{"compound": "trigonal NiCo₂Mo₃Si₃", "space_group": "#156", "method": "MS-B86bl", "electronic density of states near the Fermi level (within about 0.2 eV) [states/eV per atom]": 0.596}
{"compound": "L12 InAg₃", "system": "(111) surface, 4.8 Å film", "method": "BEEF-vdW", "remark": "doubtful: the k-mesh, or the interpolation on it, may be too coarse", "electronic density of states near the Fermi level (within about 0.2 eV) [states/eV per atom]": 0.136}
{"compound": "tetragonal IrSrGe₃", "space_group": "#107", "method": "r2SCAN", "electronic density of states near the Fermi level (within about 0.2 eV) [states/eV per atom]": 0.332}
{"compound": "Sc4PtAu2Zn", "space_group": "R-3m", "method": "PBEsol", "electronic density of states near the Fermi level (within about 0.2 eV) [states/eV per atom]": 0.689, "Hill-averaged shear modulus G_H [GPa]": 41.26, "Hill Young's modulus E_H [GPa]": 110.4, "elastic modulus C11 [GPa]": 180.0, "elastic modulus C12 [GPa]": 90.84, "elastic modulus C13 [GPa]": 72.42}
{"compound": "hexagonal InPd₂Sr", "space_group": "#194", "system": "(101̄0) surface, 7.9 Å film", "method": "GAM", "remark": "doubtful", "electronic density of states near the Fermi level (within about 0.2 eV) [states/eV per atom]": 0.524}
{"compound": "hexagonal aluminum diboride", "space_group": "#191", "method": "optB88-vdW", "electronic density of states near the Fermi level (within about 0.2 eV) [states/eV per atom]": 0.123}
{"compound": "tetragonal AlPd₂LaMg", "space_group": "#129", "method": "WC", "electronic density of states near the Fermi level (within about 0.2 eV) [states/eV per atom]": 0.616}
{"compound": "tetragonal Au₄TiMg", "space_group": "#123", "system": "(110) surface, 7.2 Å film", "method": "HSE12s", "electronic density of states near the Fermi level (within about 0.2 eV) [states/eV per atom]": 0.560}
{"compound": "Ti3Ga", "space_group": "Pm-3m", "system": "(111) surface, 9.2 Å film", "method": "PBEsol", "electronic density of states near the Fermi level (within about 0.2 eV) [states/eV per atom]": 1.533}
{"compound": "tetragonal AuNb₂", "space_group": "#129", "system": "(100) surface, 5.0 Å film", "method": "HSE06", "electronic density of states near the Fermi level (within about 0.2 eV) [states/eV per atom]": 0.517}
{"compound": "trigonal GaIn₂As₂Sb", "space_group": "#164", "system": "(101̄0) surface, 10.2 Å film", "method": "vdW-DF2", "remark": "doubtful", "electronic density of states near the Fermi level (within about 0.2 eV) [states/eV per atom]": 0.345}
{"compound": "monoclinic Sn₂Au", "space_group": "#15", "system": "(001) surface, 6.4 Å film", "method": "r2SCAN", "remark": "doubtful", "electronic density of states near the Fermi level (within about 0.2 eV) [states/eV per atom]": 0.545}
{"compound": "rhombohedral AgSrBa₂", "space_group": "#160", "system": "(112̄0) surface, 9.0 Å film", "method": "r²SCAN+D3(BJ)-ATM", "electronic density of states near the Fermi level (within about 0.2 eV) [states/eV per atom]": 1.429}
{"compound": "hexagonal In₆CuSb₂", "space_group": "#189", "system": "(101̄0) surface, 13.6 Å film", "method": "PBEsol", "electronic density of states near the Fermi level (within about 0.2 eV) [states/eV per atom]": 0.474}
{"compound": "tetragonal RuTa₄", "space_group": "#87", "method": "HSE12s", "electronic density of states near the Fermi level (within about 0.2 eV) [states/eV per atom]": 0.523}
{"compound": "tetragonal RhSc₄Mg₃", "space_group": "#123", "system": "(110) surface, 6.9 Å film", "method": "r2SCAN", "remark": "doubtful: the cells may be in different spin or electronic states, so their differences needn't come from the stated change", "electronic density of states near the Fermi level (within about 0.2 eV) [states/eV per atom]": 0.929, "DOS spin polarization near E_F [%]": -2.47}